Computed values

At the HSE06-D3(BJ)//r²SCAN+rVV10 level, the reaction SiH2(g) → SiH2* (addition to dangling bonds; the Si atom bridges the two sites) at neighbouring atoms of two dimers in one row (bare Si and bare Si) on clean Si(001) 2×1 (2.36 nm² cell) (remark: not checked against measurements; a structure isn't fully relaxed; one of the step's bonds has already formed) shows an adsorption energy before reaction (negative if bound) of -3.66 eV.